First-principles data

bixbyite yttrium sesquioxide, V_Y, charge +2, spin 3/2, on the Y site with 6 O at a mean 2.28 Å, about C2 symmetry, nucleus: O with 3 Y at 2.17 to 2.23 Å, 3.13 Å from the atom with the most spin, mean of 2 alike | HSE (remark: the state is in doubt; the ground state is unsure) | ¹⁷O Fermi contact term: -2.59 MHz | electron–nuclear dipolar coupling constant T for ¹⁷O (A∥ = A_iso + 2T): -2.58 MHz | e²qQ/h for ¹⁷O: 1.03 MHz | quadrupolar asymmetry parameter ηQ: 0.86 | Voronoi spin population of the atom: 0.053 electrons | s-orbital spin population in the atom's PAW sphere: 0.001 electrons
amorphous Al2O3 with 7.2 OH per nm², reaction Mo(CO)6 → Mo(CO)5* + CO at a full inhibitor layer of hexafluoroacetylacetone (enol) (bound by Hhfac + OH* → C5HO2F6* + H2O; 2.7 per nm²), less one molecule per cell,, 1.11 nm² cell, gas at 10 Pa | transition-state theory on optB88-vdW//r2SCAN+rVV10 (remark: not checked against measurements; an unconfirmed saddle; one patch of a glass that a learned potential made; the slab has a lower form; with estimated vibrations) | log10 of net reaction events per site per second at 150 °C, disregarding competing reactions: -16.7 | log10 of net reaction events per site per second at 250 °C, disregarding competing reactions: -13.6 | log10 of net reaction events per site per second at 350 °C, disregarding competing reactions: -11.4
interstitial hydrogen in amorphous indium gallium zinc oxide (In:Ga:Zn = 4:1:1), 174-atom supercell, sample 3 | r2SCAN + transition-state theory (remark: a learned potential made the glass; the activation energy is too high, to judge by measurements) | common logarithm of the defect's diffusion coefficient in cm² s⁻¹, charge state +1, 100 °C: -19.1 | common logarithm of the defect's diffusion coefficient in cm² s⁻¹, charge state +1, 200 °C: -15.3 | common logarithm of the defect's diffusion coefficient in cm² s⁻¹, charge state +1, 300 °C: -12.8 | common logarithm of the defect's diffusion coefficient in cm² s⁻¹, charge state +1, 400 °C: -11.1
Si-Cl acid hydrolysis of SiH₂(SiH₃)-Cl with H₃O⁺ (halogen-etched Si cluster model, aqueous), 3 added explicit waters, c(etchant) = 1 mol/L, along the associative path | B3LYP-D4/C-PCM (remark: this method missed its lab check; probably too high, as the hydronium must stay beside the bond) | Gibbs free energy increase at 25 °C between the two points that define the ωB97M-V barrier: 73.4 kJ mol⁻¹
H₂PO₄⁻-mediated hydrolysis of the Si–O linkage in the SiO₂ model compound Si(OSiH₃)₂(OH)-OSiH₃ under aqueous conditions, 3 added explicit waters, c(etchant) = 1 mol/L, along the associative path | LC-ωPBE-D3(BJ)/SMD//B3LYP-D4 (remark: this method missed its lab check) | product-complex free energy at 25 °C, referenced to the free reactants: 30.1 kJ mol⁻¹
the gas-phase dissociation Pt(CO)2(PF3) → Pt(CO)2 + PF3 | r2SCAN-D4//ωB97X-D3(BJ) (remark: not checked against measurements) | BDE at 0 K: 1.21 eV
amorphous InGaZnO4 of low density (5.53 g/cm³), O atom (bonded to 2 In, 1 Ga and 1 Zn; 3.73 Å from the defect) (the higher in coupling of 2 such) at interstitial H (charge +1; as a hydroxyl; nearest metals Zn at 2.3 Å, Zn at 2.4 Å, In at 2.5 Å, Ga at 2.7 Å and Ga at 3.4 Å) | HSE06 on r2SCAN geometries (remark: such values missed their lab check; a learned potential made the glass) | ¹⁷O quadrupolar coupling constant C_Q: 3.99 MHz
Co(CO)₃(NO) on O-precovered Ru(0001) (quarter monolayer, hcp hollows, 2×2 periodicity), undissociated, 0.99 molecules/nm² | vdW-DF2 (remark: not checked against measurements) | adsorption energy (negative if bound): -0.59 eV